As2KRu2 (I4/mmm, No. 139) by DFT-r2SCAN → ρ 6.02 g cm⁻³, crystal binding energy relative to isolated atoms 4.32 eV/atom, electronic DOS g(EF) 0.491 per eV per atom
CoMn (Pm-3m, No. 221), double counting: fixed, kelvin: 600 by PBEsol+DMFT at 600 K with a fixed double counting, paramagnetic → Eg (DMFT, paramagnetic) 0.0 eV, largest screened local moment along one axis from paramagnetic DMFT 3.2 μB, largest equal-time local moment ⟨m_z²⟩^(1/2) from dynamical mean-field theory (DMFT) 3.46 μB
Bi2F2GaLiO4 (P2/c, No. 13) by DFT-HSE06 → calculated Eg^dir 4.47 eV, ρ 7.39 g cm⁻³
CoF3 (R-3c, No. 167) by r2SCAN+rVV10 → ρ 4.20 g cm⁻³, decomposition energy (negative if stable) -127 meV/atom, crystal binding energy relative to isolated atoms 4.09 eV/atom [observed: density = 3.88 g/cm³ (hexagonal), cohesive energy = 3.77 eV per atom (heats of formation)]
ClFMg (Pnma, No. 62) by DFT-PBE → cell volume per atom 18.7 Å3/atom
Bi9I2 (P21/m) by r2SCAN+rVV10 → ρ 8.68 g cm⁻³, decomposition energy (negative if stable) 12 meV/atom, crystal binding energy relative to isolated atoms 2.46 eV/atom, electronic DOS g(EF) 0.26 per eV per atom
Cs2MnS2 (Ibam, No. 72) by DFT-HSE06 → calculated Eg^dir 3.75 eV
GaMgSbTe (R3m, No. 160) by r2SCAN+rVV10 → ΔHf -0.53 eV/atom
AgInS6Sn2 (C2/m, No. 12) by DFT-r2SCAN → net magnetic moment μ 0.00 μB per atom
CaFe4O6 (Cmcm, No. 63) by r2SCAN+U → ΔHf -1.90 eV/atom
BCLi (P6_3/mmc, No. 194) by DFT-HSE06 → calculated band gap 1.58 eV
Na2Se4SnZn (I-4, No. 82) by r2SCAN+rVV10 → cell volume per atom 27.5 Å3/atom